crystal  space group  case  theory  remark  result
indium(II) selenide (InSe)  -  two-dimensional (2D) nanosheet  DFT-PBE  -  calculated VBM–CBM gap 1.71 eV
half-Heusler lithium zinc phosphide  -  uniaxial ε_[001] = +1%, ε⊥ = 0  PET-OMat-S (machine-learned potential)  -  strain energy Es 0.666 meV per atom; uniaxial stress (+ tensile, − compressive) 1.341 GPa
HfZrSi2O8  Amm2, no. 38  at 6 gigapascals  PBE+D3(BJ)  -  volume per atom 10.1 Å³ per atom
zinc silicon nitride (ZnSiN2)  R3m, no. 160  -  DFT-HSE06  -  calculated lowest direct bandgap 1.969 eV
CaMnSe3  I4/m, no. 87  (110) biaxial strain, ε = -0.75%  DFT-PBE  not the ground state; doubtful: the cell's symmetry or starting geometry may have kept it from a lower structure  total magnetic moment per atom 0.00 μB per atom
PbSiC2  P-3m1, no. 164  fixed GeSiC2 cell  DFT (LDA)  -  density of electronic states g(E) within roughly 0.2 eV on either side of the Fermi level 0.397 states/eV per atom
In2Ga3N5  C2  -  PBE+D3  -  E_form -0.40 eV per atom
Ta2Nb2ZrWN6  P-6, no. 174  -  DFT-PBE  -  density of electronic states g(E) within roughly 0.4 eV on either side of the Fermi level 0.134 states/eV per atom